Calculated properties

HfTi3N (space group Amm2) by PBEsol (remark: doubtful: the cell and its end members may not have kept one structure) -> ΔH_mix relative to Ti4N (Cmmm) and Hf4N (Cmmm) 37.06 meV/atom
Hf3TiN (space group Amm2) by optB86b-vdW (remark: doubtful: it includes the strain energy of another functional's geometry) -> ΔH_mix relative to Ti4N (Cmmm) and Hf4N (Cmmm) 25.99 meV/atom